When Ag3In2GaSe6 in C2 is calculated with DFT (LDA), the theoretical HOMO-LUMO gap is 0.024 eV.

When HfSe3Te3Zr2 in P3m1 is calculated with r2SCAN+D3(BJ), the average DOS within approximately ±0.4 eV of the Fermi level is 0.204 states/eV per atom.

When a neutral Se-on-Te antisite (SeTe) in a sheet of ordered MoSe1.5Te0.5 (36-site supercell) is calculated with hybrid DFT (HSE06), the theoretical maximum bandgap in the neighbourhood of the Fermi energy is 1.836 eV and the theoretical HOMO-LUMO gap is 1.836 eV.

When AsCdIn2P3Sn in Cm is calculated with DFT-PBEsol, the Θ_D (elastic) is 272.8 K.

We ran hybrid DFT (HSE06) on In2Al3P3Sb2 in R3m (remark: doubtful: it includes the strain energy of another functional's geometry) and found that its ΔH_f is -0.33 eV/atom.

When a neutral vacancy on the Si sublattice (VSi) in Li2SrSiO4 (lithium strontium orthosilicate) in I-42m (32-site supercell) is calculated with hybrid DFT (HSE06), the theoretical maximum bandgap in the neighbourhood of the Fermi energy is 3.079 eV, the theoretical HOMO-LUMO gap is 2.205 eV, the total magnetization of the cell is 4 μ_B and the maximum local spin moment is 0.741 μ_B.

We ran DFT-PBEsol on a neutral vacancy on the Al sublattice (VAl) (5-fold site) in SrAgAl6 intermetallic in P4/mmm (32-site supercell) and found that its average DOS within approximately ±0.4 eV of the Fermi level is 0.290 states/eV per atom.

When the (110) facet of Co2PtPd intermetallic in P4/mmm (film thickness 3.7 Å) is calculated with DFT (r2SCAN), the net magnetic moment μ is 1.26 μ_B/atom.

We ran SCAN on a Pd-on-Si substitution (PdSi) in Hf3Si2 (hafnium silicide) in P4/mbm (doped with 12.5% palladium) and found that its average DOS within approximately ±0.4 eV of the Fermi level is 0.702 states/eV per atom.

We ran PET-OMat-S (machine-learned potential) on the (010) surface of TiTaAl2C4 in C2/m (6.2 Å film) and found that its γ_surf is 2.39 J/m2.

We ran DFT (r2SCAN) on PdIn in Pm-3m and found that its average DOS within approximately ±0.4 eV of the Fermi level is 0.325 states/eV per atom.

When MgTiNi intermetallic in P4/nmm is calculated with DFT (r2SCAN), the average DOS within approximately ±0.4 eV of the Fermi level is 0.783 states/eV per atom.